DFT results

a free-standing (100) film of 8 cation layers cut from tetragonal (P42/nmc) HfO2 (indexed on a 3.6 × 3.6 × 5.2 Å cell, with 1 HF taken up on each face per 37 Å² cell) was studied in r2SCAN+rVV10 (remark: not checked against measurements; it may have no barrier to the lower form; sensitive to the arrangement of H; only metastable; the k-mesh can miss a band edge), where its bulk-referenced electron affinity (average of the two surfaces) equals 2.46 eV.

a free-standing (-101) slab of monoclinic (P21/c) ZrO2 with 8 cation layers (each face losing 1 O per 35 Å² and gaining 2 F for every O lost) was studied in one-shot HSE06 on r2SCAN+rVV10 orbitals and geometries (remark: not checked against measurements; the k-mesh can miss a band edge), where its bulk-referenced electron affinity (average of the two surfaces) equals 4.03 eV.

a free-standing (011) film of 8 cation layers cut from polar orthorhombic (Pca21) Hf0.5Zr0.5O2 (polar axis c, Hf and Zr in alternate planes, with 1 × (O replaced by N on the positive face and H⁺ added on the negative face) per 37 Å² cell) was studied in r2SCAN+rVV10 (remark: not checked against measurements; sensitive to the arrangement of H; the k-mesh can miss a band edge), where its E_vac − E_CBM(bulk) at the positive polar face equals 1.81 eV and its bulk-referenced electron affinity (negative polarization face) equals 1.54 eV.